Within DD-PBE0, interstitial Cl in amorphous In-Ga-Zn oxide (In:Ga:Zn = 2:3:1) (Fermi level at the conduction band minimum, against ½Cl2) (remark: a learned potential made the glass; not checked against measurements) is found to have a standard deviation over sites of the formation energy (charge -1) of 0.66 eV.
Within HSE06 hybrid DFT, an O vacancy in amorphous In-Ga-Mg oxide (In:Ga:Mg = 1:1:1) (Fermi level at the conduction band minimum, against ½O2) (remark: a learned potential made the glass; not checked against measurements; at some sites another trap is over 1 eV lower) is found to have a standard deviation over sites of the formation energy (charge 0) of 0.46 eV.
interstitial Cl in amorphous In-Ga-Zn oxide (In:Ga:Zn = 5:1:3) (Fermi level at the conduction band minimum, against ½Cl2) was studied in DD-PBE0 (remark: a learned potential made the glass; not checked against measurements), where its standard deviation over sites of the formation energy (charge -1) equals 0.60 eV.
Within HSE06 (relaxed in HSE06), the chlorine-on-oxygen substitutional defect in amorphous indium-gallium-zinc oxide (In:Ga:Zn molar ratio of 4:2:3) (Fermi level at the conduction-band minimum, relative to ½Cl2 and ½O2) (remark: a learned potential made the glass; not checked against measurements; some of its traps are shallow in r2SCAN, and may ionise in a larger cell) is found to have a standard deviation over sites of the formation energy (charge -1) of 0.78 eV.
Within HISS, interstitial H in amorphous In2O3 (in cells of 150 atoms) (Fermi level at the conduction band edge, relative to ½H2) (remark: a learned potential made the glass; not checked against measurements; some of its traps are shallow in r2SCAN, and may ionise in a larger cell) is found to have a standard deviation over sites of the formation energy (charge -1) of 0.70 eV.
Within r2SCAN meta-GGA, oxygen vacancy in amorphous mixed In–Si oxide, metal ratio In:Si = 14:1 (Fermi level at the conduction band edge, relative to ½O2) (remark: a learned potential made the glass; not checked against measurements) is found to have a standard deviation over sites of the formation energy (charge +2) of 0.70 eV.
Within DD-PBE0, Cl interstitial in an amorphous Ga-Zn mixed oxide (Ga:Zn = 5:1 by moles of metal) (Fermi level at the conduction band edge, relative to ½Cl2) (remark: a learned potential made the glass; not checked against measurements) is found to have a standard deviation over sites of the formation energy (charge -1) of 0.24 eV.
Within DD-PBE0, H interstitial in an amorphous In-Sn mixed oxide (In:Sn = 5:1 by moles of metal) (Fermi level at the conduction band edge, relative to ½H2) (remark: a learned potential made the glass; not checked against measurements; some of its traps are shallow in r2SCAN, and may ionise in a larger cell) is found to have a standard deviation over sites of the formation energy (charge -1) of 0.58 eV.